First-principles data

* half-Heusler CuMgSb, (110) face, 8.7 Å film: PET-OMat-S (machine-learned potential) surface formation energy 0.73 J/m^2
* K2CoV2O7 (space group P-421m): MS0 maximum atom-resolved spin moment 2.619 μB
* Ti15In6BiAs2 (space group Fmmm): r²SCAN average volume per atom 17.8 Å³/atom
* NiTiSc (space group Pnma), zirconium substitutional on scandium, 1 in 8: HSE density of states within about 0.4 eV of the Fermi energy 0.453 states/eV per atom
* Au6RhZr2 (space group C2/m), (001) face, 18.7 Å film: PET-OMat-S (machine-learned potential) surface formation energy 1.43 J/m^2
* Ga2In3As2Sb3 (space group I-4m2), (100) face, 8.7 Å film: r²SCAN calculated VBM–CBM gap 0.59 eV
* Pt10AlTiP2 (space group I4/mmm): revTPSS density of states within about 0.4 eV of the Fermi energy 0.433 states/eV per atom
* CuYSi (space group P4/nmm): optPBE-vdW density of states within about 0.4 eV of the Fermi energy 0.386 states/eV per atom
* Zr3Nb2HfGeSi2 (space group Amm2): r²SCAN crystal density 7.559 g/cm3, nearest-neighbor distance averaged over all atoms 2.728 Å, a-axis length 3.703 Å, cell parameter along the b axis 12.54 Å, unit cell dimension c 7.254 Å, mean interatomic distance between hafnium and its 11 nearest neighbouring atoms 3.033 Å
* ordered Mg0.4Zn0.6Te (space group I-4m2), (100) face, 4.4 Å film: HSE VBM depth below vacuum 6.11 eV
* Pd3Fr2Te4 (space group Fmmm), (110) face, 8.9 Å film: PET-MAD-S 1.6 (machine-learned potential) surface formation energy 0.53 J/m^2
* TiTe2 (space group P63mc), sheet, 3 layers: rVV10 density of states within about 0.2 eV of the Fermi energy 0.510 states/eV per atom
* Pb3S2Se (space group C2/c), (010) surface, 19.0 Å film: r²SCAN+rVV10 (remark: doubtful: it includes the strain energy of another functional's geometry) surface formation energy 0.58 J/m^2
* Zn2CoSc3 (space group P4/mmm), neutral scandium-on-cobalt antisite, 24-atom cell: r²SCAN average displacement of first-nearest-neighbor atoms away from the defect site 0.147 Å, displacement d_max of the most displaced host atom 0.147 Å
* Zn2HgSe3 (space group Cc), (010) face, 12.3 Å film: HSE03 VBM depth below vacuum 6.00 eV
* KRbAl2As2O (space group P-1): PBEsol+D3(BJ) calculated VBM–CBM gap 1.80 eV
* CaCs2F4 (space group I4/mmm), rubidium substitutional on cesium, 1 in 10: HSE (remark: doubtful: it includes the strain energy of another functional's geometry) ΔE_sub 0.06 eV
* Mo2RhNi (space group Pmmm), (110) surface, 4.4 Å film: vdW-DF-cx density of states within about 0.2 eV of the Fermi energy 1.043 states/eV per atom
* InCuMg4 (space group C2/c), tin substitutional on magnesium (13-fold site), 1 in 16: HSE density of states within about 0.4 eV of the Fermi energy 0.331 states/eV per atom
* AlCoMn2 (space group P4mm): r²SCAN a-axis length 2.948 Å, unit cell dimension c 5.937 Å, crystal density 6.300 g/cm3, nearest-neighbor distance averaged over all atoms 2.517 Å, shortest interatomic distance 2.471 Å
* GaCsSe2 (space group C2/c), neutral vacancy on the cesium sublattice, 32-atom cell, from the pure elements: PET-OMat-S (machine-learned potential) formation energy E_f 2.68 eV
* FeAl (space group Pm-3m), Cr substituting for Fe, 1 in 16: r²SCAN+rVV10 (remark: doubtful) density of states within about 0.4 eV of the Fermi energy 0.618 states/eV per atom, electron spin polarization in an energy window around E_F -47.15 %, total spin moment m_s of the cell 26.6 μB, maximum atom-resolved spin moment 3.141 μB
* Sr2SiS4 (space group P2_1/m), iodine substitutional on sulfur (site 2 of 3), 1 in 16: PET-OMat-S (machine-learned potential) ΔE_sub 1.34 eV
* NpCuPO (space group P4/nmm), (100) surface, 3.7 Å film: r²SCAN surface formation energy 1.03 J/m^2
* Al6PAs5 (space group P-4m2), neutral vacancy on the aluminum sublattice (site 2 of 3), 48-atom cell, from the pure elements: PET-MAD-S 1.6 (machine-learned potential) (remark: doubtful: the cell, or its vacuum, may be too small for this result) formation energy E_f 3.78 eV
* Ge3C2 (space group Imm2), neutral Ge vacancy (next to 2 C), 30-atom cell: GGA-PBEsol (remark: doubtful: it relaxed to a cell whose proportions differ from the given one's by over 8%) density of states within about 0.4 eV of the Fermi energy 0.146 states/eV per atom
* In2Ba4O (space group P2_1/m), boron substitutional on oxygen, 1 in 4: HSE density of states within about 0.4 eV of the Fermi energy 0.606 states/eV per atom
* MgScZnIn (space group F-43m), Li substituting for Mg, 1 in 8: GGA-PBEsol ΔE_sub -0.42 eV
* Mg3Sr4 (space group I4/mmm): SevenNet-0 (machine-learned potential) (remark: without LO-TO splitting) highest phonon wavenumber at q = 0 (without LO–TO splitting) 174 cm^-1
* BiGaSnTe (space group R3m): MS0 density of states within about 0.4 eV of the Fermi energy 0.112 states/eV per atom
* SnRh6Cr (space group P4/mmm), lead substitutional on tin, 1 in 4: r²SCAN a-axis length 3.853 Å, unit cell dimension c 7.736 Å, ⟨d⟩ from the doped site to its 12 NNs 2.809 Å, change in average atomic volume 0.656 %
* Zn4Ag (space group Immm), (001) face, 13.6 Å film: r²SCAN nearest-neighbor distance averaged over all atoms 2.659 Å, slab thickness between the outermost nuclei 12.37 Å, shortest interatomic distance 2.595 Å